OH-terminated amorphous SiO2 (4.1 OH nm⁻²), reaction O-H* + SiH3(NiPr2) → O-SiH2(NiPr2)* + H2 (first ligand exchange), 1.45 nm² cell by r2SCAN+rVV10 (remark: not checked against measurements; one patch of a glass that a learned potential made) => binding energy of the reactant to the surface (negative if bound) -1.15 eV